First-principles data

Formula; Symmetry; Case; Theory; Net moment [μB/atom]
WCoPt; Imm2, #44; (010) slab, film 9.2 angstroms in thickness; PBEsol; 0.19
Sc2TiMnSi2; P-4m2, #115; -; PBEsol+SOC; 0.10
Sc5Co4Sn; P4/mmm, #123; (110) slab, film 4.3 angstroms in thickness; PBEsol; 0.14
Ru7Co; P-6m2; (11-20) surface, 6.7 Å film; HSE06; 0.80